First-principles data

When the reaction O-H* + MoF6 → O-MoF5* + HF at a full inhibitor layer of butylphosphonic acid (bound by BuPO3H2 + OH* → PC4H10O3* + H2O; 5.4 per nm²), less one molecule per cell, on a-Al<sub>2</sub>O<sub>3</sub> (7.2 OH/nm²) (1.11 nm² cell) is calculated with r2SCAN+rVV10 (remark: not checked against measurements; one patch of a glass that a learned potential made; the reference layer relaxed to a lower form; the slab has a lower form), the shift of the transition-state energy by the inhibitor (inhibited less uninhibited surface, each at its best site) is 0.70 eV.

We ran transition-state theory on optB88-vdW//r2SCAN+rVV10 on the reaction [C8H17O3P]H* + Hf(NMe2)4 → [C8H17O3P]Hf(NMe2)3* + HNMe2 (Hf(NMe2)4 = tetrakis(dimethylamido)hafnium) at a full inhibitor layer of octylphosphonic acid (bound by OctPO3H2 + OH* → PC8H18O3* + H2O; 4.1 per nm²), less one molecule per cell, on a-SiO<sub>2</sub> (4.1 OH/nm²) (1.45 nm² cell, gas at 10 Pa) (remark: not checked against measurements; a higher saddle may lie on the way; an unconfirmed saddle; one patch of a glass that a learned potential made; the reference layer relaxed to a lower form; the slab has a lower form; with estimated vibrations) and found that its Arrhenius activation energy of the reaction from the adsorbed state (250 °C) is 0.35 eV, its log10 of the rate constant of the reaction from the adsorbed state in s⁻¹ (250 °C) is 8.9, its log10 of the reverse rate constant in s⁻¹ (250 °C) is 3.2 and its log10 of the reaction probability per collision (250 °C) is -0.7.

We ran transition-state theory on optB88-vdW//r2SCAN+rVV10 (no better than guessing on published processes) on the initial uptake of MoO2Cl2 with no inhibitor on bare β-Mo2N(001) versus amorphous HfO2 with 6.7 OH per nm² (precursor at 10 Pa) (remark: r2SCAN+rVV10 missed its lab check on sticking probabilities; first steps on ideal surfaces, not a film's selectivity; one patch of a glass that a learned potential made; the slab has a lower form; this approach missed its lab check on selectivity; uptake on Mo2N(001) may be too high) and found that its log10 of the uptake rate on Mo2N(001) over that on HfO2 (250 °C) is 0.0, its log10 of the uptake rate on Mo2N(001) over that on HfO2 (400 °C) is 0.0 and its log10 of the uptake rate on Mo2N(001) over that on HfO2 (550 °C) is 0.1.

We ran rev-vdW-DF2//r2SCAN+rVV10 on the reaction Mo(CO)6 → Mo(CO)5* + CO* at a full inhibitor layer of 3-hexyne (bound by hexyne → C6H9* + ½ H2; 2.8 per nm²) on bare (100) face of TiN (1.78 nm² cell) (remark: not checked against measurements; its electronic state is in doubt) and found that its reaction energy (from the separated reactants to the adsorbed products) is 0.36 eV.

When the reaction C9H13O3Si* + H2 → SiPh(OMe)3 + H* at a full inhibitor layer of trimethoxy(phenyl)silane (bound by SiPh(OMe)3 → SiC9H13O3* + ½ H2; 1.3 per nm²) on pristine Mo(110) (1.54 nm² cell) is calculated with rev-vdW-DF2//r2SCAN+rVV10 (remark: r2SCAN+rVV10 missed its lab check on layers' densities and losses; a barrierless path may exist), the activation barrier (from the adsorbed state) is 0.34 eV, the transition-state energy (relative to the separated reactants) is 0.08 eV and the largest barrier from a minimum on the path itself is 1.44 eV.

We ran transition-state theory on optB88-vdW//r2SCAN+rVV10 on tetrakis(dimethylamido)hafnium adsorbed on a full inhibitor layer of 3-hexyne (bound by hexyne + H* → C6H11*; 2.7 per nm²), less one molecule per cell, on amorphous MoO<sub>3</sub> with an OH density of 4.1 nm⁻², as a model of native Mo oxide (1.46 nm² cell) (remark: not checked against measurements; one patch of a glass that a learned potential made; with estimated vibrations) and found that its Arrhenius activation energy of molecular desorption (250 °C) is 1.30 eV, its log10 of the rate constant of molecular desorption in s⁻¹ (150 °C) is 3.6, its log10 of the rate constant of molecular desorption in s⁻¹ (250 °C) is 6.6 and its log10 of the rate constant of molecular desorption in s⁻¹ (350 °C) is 8.6.

We ran optB88-vdW//r2SCAN+rVV10 on the reaction C4H9S* + H2O → BuSH + OH* at a full inhibitor layer of butanethiol (bound by BuSH + OH* → C4H9S* + H2O; 5.7 per nm²) on wurtzite CoO(0001) with 5.7 bridging OH per nm² (a model of native cobalt oxide) (1.40 nm² cell) (remark: r2SCAN+rVV10 missed its lab check on layers' densities and losses; this method nearly closes the oxide's gap) and found that its transition-state energy (relative to the separated reactants) is 0.35 eV, its reaction energy (from the separated reactants to the adsorbed products) is 0.10 eV, its reaction energy (from the separated reactants to the separated products) is 1.51 eV, its reaction energy (from the separated reactants to the separated products, with the surface annealed) is 1.09 eV and its desorption energy of the gaseous product is 1.41 eV.

When the reaction O-H* + ZrCl4 → O-ZrCl3* + HCl at a full inhibitor layer of aniline (bound by aniline + OH* → C6H6N* + H2O; 4.2 per nm²) on amorphous HfO2 with 6.7 OH per nm² (1.19 nm² cell) is calculated with rev-vdW-DF2//r2SCAN+rVV10 (remark: not checked against measurements; one patch of a glass that a learned potential made), the transition-state energy (relative to the separated reactants) is 0.85 eV, the activation barrier (from the adsorbed state) is 1.34 eV, the shift of the transition-state energy by the inhibitor (inhibited less uninhibited surface, each at its best site) is 2.17 eV, the reaction energy (from the separated reactants to the adsorbed products) is -0.37 eV and the reaction energy (from the separated reactants to the separated products) is -0.11 eV.